DFT results

HSE06 on r2SCAN geometries predicts that a Ga atom (bonded to 5 O; to 4 O without the defect; 3.28 Å from the defect) at an O vacancy (charge +2; the missing O was bonded to 2 Ga and 1 Zn; nearest metals Zn at 1.6 Å, Ga at 2.3 Å, Ga at 2.3 Å, Ga at 2.6 Å and Ga at 3.2 Å) in amorphous form of InGaZnO<sub>4</sub> (remark: such values missed their lab check; a learned potential made the glass) has a ⁷¹Ga quadrupole coupling constant (C_Q) of -12.2 MHz.